Computed values

When an In atom (bonded to 6 O at 2.08 to 2.47 Å) in a-InGaO (In:Ga = 2:1) (pristine, quenched model 4) is calculated with HSE06 on r²SCAN geometries (remark: such values missed their lab check, which had only other elements; a learned potential made the glass; the sign means little, as η is near 1), the nuclear quadrupole interaction constant C_Q(¹¹⁵In) is 290 MHz.